DFT results

| Formula | Symmetry | System | Functional | Remark | Result |
|---|---|---|---|---|---|
| Ag2ZnSiTe4 | No. 121 | - | r²SCAN + SOC | The undoped crystal's own electrons and holes change the coefficient by 10 μV/K or more up to 10¹⁸ per cm³ at 600 K and up to 10¹⁹ at 900 K, and the second set's often at heavier doping and lower temperature too. Those values, of which some even have their sign reversed, hang on the gap, and on giving electrons and holes the same relaxation time. r2SCAN usually makes a gap too narrow. HSE06 gives these bands a gap of 0.75 eV | intrinsic Seebeck coefficient at 300 K -318 uV/K; intrinsic Seebeck coefficient at 600 K -207 uV/K; intrinsic Seebeck coefficient at 900 K -145 uV/K |
| CaMg30VO32 | P4/mmm | - | r²SCAN+U | - | formation enthalpy -3.01 eV/atom |
| spinel Co2FeS4 | - | at 600 K | r2SCAN | - | 50% quantile of the κ_L-weighted phonon frequency distribution for a 100 nm grain size 91 cm^-1; 90% quantile of the κ_L-weighted phonon frequency distribution for a 100 nm grain size 225 cm^-1 |
| Na2B2Se7 | C2/c | - | r2SCAN | without LO-TO splitting | highest optical phonon frequency at Γ 678 cm^-1 |